DFT results

Task: estimate the r²SCAN result for Co₄Zn₅ [I4/mmm, #139].
Answer: smallest cobalt–cobalt separation d_min 2.50 Å, smallest zinc–zinc separation d_min 2.54 Å and shortest Co–Zn bond length 2.55 Å

Task: estimate the r2SCAN+U result for BaAcMnO₄ [I4mm, #107].
Answer: shortest Mn–O bond length 1.99 Å, shortest Ac–O bond length 2.53 Å and shortest Ba–O bond length 2.62 Å

Task: estimate the r²SCAN result for Sr₂HfPd₃Sb₄ [P4̄m2, #115].
Answer: shortest Pd–Sb bond length 2.69 Å, shortest Hf–Sb bond length 2.82 Å and shortest Sr–Pd bond length 3.46 Å

Q: What does r2SCAN+rVV10 give for RbTbSeS [R3m, #160]?
A: The shortest Tb–S bond length is 2.78 Å, the shortest Tb–Se bond length is 2.88 Å and the shortest Rb–S bond length is 3.33 Å.